Computed values

MoRu3 [Pmmn]; r2SCAN; average Bader charge of Mo: 0.82 e; average Bader charge of Ru: -0.27 e